Computed values

formula	symmetry	case	experiment	theory	remark	result
ZrLiCsF₆	P312, trigonal	-	-	GW (G0W0@r²SCAN)	-	calculated lowest direct bandgap 10.76 eV
IrSbSe	P2₁/c, monoclinic	cell parameters taken from IrSbTe	-	DFT-HSE06	-	calculated Eg 0.65 eV
Zn₅Cd₂S₅Se₂	R3m, rhombohedral	-	-	SG4	-	calculated Eg 1.25 eV
TaMnSe₃	P2₁/m, monoclinic	under 2 GPa pressure	-	DFT-HSE06	-	N(E) within ~0.2 eV of EF 0.454 states/eV per atom; maximum spin magnetic moment on a single atom 4.085 μ_B
KPN5O2	P21/c	-	-	DFT-PBEsol	-	ΔHf -0.11 eV/atom
InCaCl₆	Fm-3m, cubic	-	-	DFT-PBEsol	-	calculated Eg 0.00 eV
HgCd₂Se₂Te	Cm, monoclinic	-	-	PET-OMat-S (machine-learned potential)	-	bulk modulus 39 GPa
Sc₄CSeS₂	P-1, triclinic	-	-	PET-OMAD-S (machine-learned potential)	-	isotropic shear modulus μ (Hill approximation) 72.84 GPa; polycrystalline Young's modulus (Hill) 178.8 GPa; largest normal-mode wavenumber at the simulation cell's Brillouin-zone center 479.8 cm^-1; energy difference ΔE with respect to the Cmmm ordered configuration 28.57 meV/atom; Voigt-Reuss-Hill Poisson ratio ν_VRH 0.228; isotropic aggregate VP 7.012 km s⁻¹
Ni2AuSn4	R-3m	at 8 GPa	-	DFT-PBEsol	-	volume 18.2 A^3/atom
PtHf₃S₄Te₄	P2/m, monoclinic	(100) in-plane biaxial strain of +3%, no out-of-plane cell relaxation	-	DFT (LDA)	-	N(E) within ~0.4 eV of EF 0.270 states/eV per atom
BiInCuCo₃	P3m1, trigonal	-	-	N12	-	magnetization M 0.19 μ_B/atom
V₅CN₄	R-3m, rhombohedral	-	-	MACE-MPA-0 (machine-learned potential)	-	ΔHf -0.92 eV/atom
NiCoRuV	Pmmm, orthorhombic	-	-	DFT (LDA)	-	calculated Eg 0.00 eV
Sc2PdCu	P4/mmm	-	-	PET-OMAD-S (machine-learned potential)	-	softest optical mode frequency at q = 0 (negative if unstable) 110.9 cm^-1
Ni₂Ir₇	P-31m, trigonal	-	-	MACE-MPA-0 (machine-learned potential)	-	bulk modulus 353 GPa
In₂Au₃Pd₃	Pmmm, orthorhombic	-	-	MACE-MPA-0 (machine-learned potential)	-	isotropic shear modulus μ (Hill approximation) 36.10 GPa; polycrystalline Young's modulus (Hill) 98.88 GPa; Voigt-Reuss-Hill Poisson ratio ν_VRH 0.370; isotropic aggregate VP 3.598 km s⁻¹; polycrystalline shear wave velocity 1.636 km s⁻¹; θD^el 211.3 K
Zr4P3O	Cmmm	+3.6% shear strain between [001] and [010]	-	DFT (LDA)	-	calculated Eg 0.00 eV
hexagonal graphite (carbon)	-	uniaxial [1-100] strain of +0.75%	unstrained C (graphite, P63/mmc): refractive index = 2.52 (at 550 nm, ellipsometry)	r²SCAN+rVV10	-	optical reflectivity at a wavelength of 589 nm 27.12 %; refractive index at 589 nm 2.492; optical extinction coefficient at a wavelength of 589 nm 1.218; refractive index at 193 nm 0.827; optical extinction coefficient at a wavelength of 193 nm 0.604
RhNiKCl₆	P-31c, trigonal	-	-	DFT-HSE06	-	maximum spin magnetic moment on a single atom 1.641 μ_B
AgAuS₄	P2/c, monoclinic	-	-	PET-OMat-S (machine-learned potential)	-	bulk modulus 31 GPa
C₇H₄F₂Se	P2₁/m, monoclinic	under 1 GPa pressure	-	HLE17	-	conduction-band effective mass 1.53 m_0
lead metastannate	R-3, rhombohedral	-	-	DFT-r2SCAN	doubtful: two programs disagree under PBEsol	lattice parameter c 20.05 Å; mean distance d_avg of the 6 nearest atoms from the Pb site 2.959 Å
silver thiophosphate	I-42m, tetragonal	biaxially strained by -3% in the (001) plane	-	DFT-r2SCAN	-	strain energy 6.342 meV/atom; direction-averaged in-plane stress σip (positive for tension) -1.568 GPa
La₂Mg₂Sb₂C	I4/mmm, tetragonal	-	-	DFT-HSE06	-	elastic stiffness constant C33 101.1 GPa; elastic stiffness constant C44 27.52 GPa; Voigt-Reuss-Hill Poisson ratio ν_VRH 0.224; isotropic aggregate VP 4.488 km s⁻¹; polycrystalline shear wave velocity 2.677 km s⁻¹; θD^el 301.4 K